First-principles data

[PBE] Na3CuF6 [P2_1/c, #14]: formation energy = -2.25 eV/atom
[r2SCAN] Ca7Mg [Im-3m, #229]: formation energy = 0.03 eV/atom
[r2SCAN] YbNiGa2 [Cmcm, #63]: formation energy = -0.60 eV/atom
[r2SCAN] CuCl [P2_1, #4], without spin polarization: formation energy = -0.51 eV/atom; vs measured: CuCl (F-43m): formation enthalpy = -137.2 kJ/mol
[r2SCAN+rVV10] Ac2ZrSeS4 [Pmc2_1, #26]: formation energy = -2.27 eV/atom
[r2SCAN] Pb3Ta2Se3 [P-6m2, #187], without spin polarization: formation energy = -0.51 eV/atom
[r2SCAN] SrTh2PN5 [I4/mcm]: formation energy = -1.55 eV/atom
[r2SCANh] CsAlTiS4 [I-4, #82]: formation energy = -1.52 eV/atom
[r2SCAN+rVV10] Ba2CrSbO6 [P-6m2, #187]: formation energy = -2.58 eV/atom
[r2SCAN] Fe2CrSi [Fm-3m, #225]: formation energy = -0.07 eV/atom
[r2SCAN] KBiS2 [Fd-3m, #227]: formation energy = -0.91 eV/atom
[r2SCAN+rVV10] RbAl2AsO6 [P-31m]: formation energy = -2.50 eV/atom